Calculated properties

Q: What does RPBE give for C at the asymmetric 35.4° grain boundary (1 -4 1)/(-11 -4 5) (Σ27) in bcc Mo (most stable arrangement found, 1.58 solute atoms per nm²) (remark: not checked against measurements; the solute changed the boundary's structure)?
A: The mean solute segregation energy relative to the most stable bulk Mo site (negative for binding) is -2.59 eV.